r2SCAN+rVV10 gives BaPt₃Zn₅ (Cmcm, #63) an E_f of -0.57 eV per atom.
r2SCAN+U gives Li₂FeF₆ (P4₂/mnm, #136) an E_f of -2.62 eV per atom.
r²SCAN predicts that Y₂GaGe₂ (Immm, #71) has an E_f of -0.80 eV per atom.
r²SCAN gives PmRhIn₅ (P4/mmm, #123) an E_f of -0.58 eV per atom.
HSE gives TaNBr₂ (P2₁/m, #11) an E_f of -1.08 eV per atom.
HSE predicts that LiBeAsO3 (P-1) has an E_f of -2.05 eV per atom.
GGA-PBEsol gives cobalt monoboride (Pnma, #62) an E_f of -0.48 eV per atom.
r2SCANh predicts that KCuZr(CN2)3 (P63) has an E_f of -0.44 eV per atom.